[r²SCAN] Al₂Ir₃Mo (P4/mmm, no. 123): principal component of the electric field gradient at the molybdenum site = 2.77 ×10²¹ V/m², (Vxx − Vyy)/Vzz at the Mo site = 0.00, absolute value of eQV_zz/h at the molybdenum nucleus = 1.47 MHz, highest nuclear quadrupole resonance frequency of molybdenum = 0.442 MHz, principal component of the electric field gradient at the aluminum site = -0.17 ×10²¹ V/m², (Vxx − Vyy)/Vzz at the Al site = 0.00
[r²SCAN] AuRh₄Ti₃ (P4/mmm, no. 123): principal component of the electric field gradient at the rhodium site = 4.24 ×10²¹ V/m², (Vxx − Vyy)/Vzz at the Rh site = 0.36
[r²SCAN+rVV10] HgSrBaAs₂ (Cmc2₁, no. 36): principal component of the electric field gradient at the barium site = 6.34 ×10²¹ V/m², (Vxx − Vyy)/Vzz at the Ba site = 0.35, absolute value of eQV_zz/h at the barium nucleus = 36.2 MHz, highest nuclear quadrupole resonance frequency of barium = 18.5 MHz, principal component of the electric field gradient at the strontium site = 2.11 ×10²¹ V/m², (Vxx − Vyy)/Vzz at the Sr site = 0.50
[r²SCAN+rVV10] SbSiSe3 (R-3): principal component of the electric field gradient at the selenium site = 16.4 ×10²¹ V/m², (Vxx − Vyy)/Vzz at the Se site = 0.34